Simulation summary

DFT-r2SCAN gives near-interfacial O_i defect in an a-Al2O3/a-InGa3Zn2O8 stack (2.9 Å deep in the amorphous Al2O3 measured from interface #2, number of bonds: 2 to O for charge +2 e, 3 to Al for charge -2 e) (remark: one site in one model; a metastable level in HSE06; the glass itself may hold the carrier; the same calculation in HSE06 missed its lab check) a trap energy ET − EV for the 0/-1 transition, with respect to the a-InGa3Zn2O8 valence band of 1.24 eV and a trap energy ET − EV for the -1/-2 transition, with respect to the a-InGa3Zn2O8 valence band of 1.48 eV.

DFT-r2SCAN predicts that a-HfO2/a-InGa3Zn2O8 interface with a nearby oxygen vacancy (d_int = 2.5 Å (in a-InGa3Zn2O8, from interface #1)) (remark: one site in one model; a metastable level in HSE06; the glass itself may hold the carrier; the same calculation in HSE06 missed its lab check) has a trap energy ET − EV for the +1/0 transition, with respect to the a-InGa3Zn2O8 valence band of 1.44 eV.